Formula, Case, Functional, Remark, Result
single cobalt adatom on Cu(111) whose surface layer is a quarter Mg, -, r²SCAN+rVV10, not checked against measurements; a lower route may have been missed; the added element's arrangement is assumed, barrier for exchange with a surface atom 0.943 eV
"H-passivated 4H-SiC(000-1), one H per surface C, after H→Cl exchange of 6.1 atoms per nm²", 0.98 nm² slab cell, r²SCAN+rVV10, from a provisional projection; on the hexagonally stacked one of this polytype's two terraces, mean Cl-C ICOHP (added Cl bonded to 1 C) -7.15 eV; mean Cl-C bond order ICOBI (added Cl bonded to 1 C) 0.93
a-InGaZnO4 (cooling rate 3 K/ps), "O atom (neighbours Ga at 1.82 Å (which has 4 O), Zn at 1.94 Å (4 O), In at 2.07 Å (5 O)), defect-free, melt-quenched sample 6, broadened by 1 eV, energy scale aligned to the experimental peak of ZnO", r²SCAN with half a core hole, such values missed their lab check; a learned potential made the glass, onset of the O K-edge absorption (where the cross-section reaches 0.25 Mb) 532.30 eV; centroid of the O K-edge absorption (over 528 to 548 eV) 538.86 eV; peak energy of the O K-edge absorption (1st of 3 peaks) 535.4 eV; peak energy of the O K-edge absorption (2nd of 3 peaks) 539.0 eV; peak energy of the O K-edge absorption (3rd of 3 peaks) 545.3 eV
"reconstructed fluorinated h-La2O3(0001) with F, after substitution of 0.8 O nm⁻² by 2 F apiece", 1.20 nm² slab cell, HSE06//r²SCAN+rVV10, -, shift of the vacuum level from the unmodified surface (against the potential deep in the slab) 0.00 eV
gaseous WH6, name: tungsten hexahydride, binary-encounter-Bethe (BEB) theory on G0W0 levels//ωB97X-D3(BJ), not checked against measurements, total electron-impact ionization cross section at 12 eV 0.242 Å²; total electron-impact ionization cross section at 15 eV 1.80 Å²; total electron-impact ionization cross section at 20 eV 4.26 Å²; total electron-impact ionization cross section at 30 eV 7.03 Å²; total electron-impact ionization cross section at 50 eV 8.67 Å²; total electron-impact ionization cross section at 70 eV 8.80 Å²
amorphous Ga-Zn-O with Ga:Zn = 2:1, "O atom (bonded to 2 Ga and 1 Zn; 2.88 Å from the defect) at an O vacancy holding two H (charge 0; as two H on metals; the missing O was bonded to 2 Ga and 1 Zn; nearest metals Ga at 1.7 Å, Ga at 1.9 Å, Zn at 2.0 Å, Zn at 3.0 Å and Ga at 3.1 Å)", r2SCAN, not checked against measurements; a learned potential made the glass; with the core hole its sign may differ, initial-state O 1s binding-energy shift (relative to its element's mean in the defect-free film) 0.12 eV; initial-state O 1s binding-energy shift (relative to the same atom without the defect) 0.09 eV
amorphous phase of In-Ga-Zn-O with 2:1:3 cation stoichiometry, "O atom (bonded to 1 Ga and 3 Zn; 2.85 Å from the defect) at interstitial H (charge +1; as a hydroxyl; nearest metals Zn at 2.3 Å, Ga at 2.5 Å, Ga at 2.6 Å, In at 2.6 Å and In at 2.9 Å)", r2SCAN, "not checked against measurements; a learned potential made the glass; without the cell's charged background, about 0.2 eV higher per unit of positive charge; with the core hole its sign may differ", initial-state O 1s binding-energy shift (relative to its element's mean in the defect-free film) 0.70 eV; initial-state O 1s binding-energy shift (relative to the same atom without the defect) 0.05 eV
monoclinic ZrO2, "Sr_{Zr}-Nb_{Zr} complex, -2 charge state, S = 1/2, symmetry close to C1", r²SCAN on HSE06 geometries, -, net spin on all the Nb atoms 0.71 electrons; net spin on all the O atoms 0.20 electrons; net spin on all the Sr atoms 0.00 electrons; net spin on all the Zr atoms 0.09 electrons
reaction Si3H8* → SiH3SiH2* + SiH3* on Ni-terminated δ-Ni2Si(100) (axes b < a < c) precovered with 5.7 CO per nm², slab cell with a surface area of 1.05 nm², RPBE//rev-vdW-DF2, "the barrier may be too high, as the path starts above the reactants' lowest state", energy of the transition state relative to the gas-phase reactant 1.17 eV
the third transition state in the aqueous cleavage of the Si-N bond of Si(OH)3-NHSi(OH)3 (a cluster model of silicon nitride) by HF2⁻ with NH4⁺, "3 further explicit waters, etchant at 1 mol/L, its parts already together, associative path; at this point: Si-N breaks", ωB97M-V/SMD//B3LYP-D4, -, Si-N Wiberg bond order (bond to the leaving group) 0.21; intrinsic atomic orbital charge on the central Si 1.93 e; intrinsic atomic orbital charge on the leaving N -1.00 e
H2 on Al-terminated Al3Ta(110) with 8.6 preadsorbed CH3 per nm², slab cell with a surface area of 1.4 nm², rev-vdW-DF2, the layer has a lower arrangement that the search missed, H-H bond length within the adsorbate 0.75 Å
amorphous ZnSnO3, "reaction Sn-O + H2O → Sn-OH + H-O of one molecule with one Sn-O bond, at one 2.15 Å bond picked for a low transition state, with the attacked Sn bonded to 6 O, and the leaving O to 2 Sn and 1 Zn at angles of 102° and 103° to the bond", r²SCAN+rVV10, "barely checked against measurements; a learned potential made the glass; other bonds change too; probably about 0.2 eV too low, to judge by coupled cluster on molecules; the search is unsure in glasses with a metal; the attacked bond doesn't fully break", transition-state energy (relative to the free gas and the empty glass) 0.23 eV; activation barrier (from the molecule's lowest state beside the bond) 0.76 eV